Simulation summary

monoclinic Ti4Mn2Ga5 (P2/m, No. 10) | r2SCAN | mean Ti Bader volume: 11.8 Å^3 | mean Mn Bader volume: 15.7 Å^3 | mean Ga Bader volume: 18.5 Å^3
triclinic K2CuSbCl6 (P1, No. 1) | r2SCAN+rVV10 shifted to the HSE06 gap | refractive index n at 51° from [100] (λ = 589 nm): 1.95 | refractive index n at 50° from [100] (λ = 589 nm): 1.99 | n (λ = 589 nm, E at 36° to c): 2.17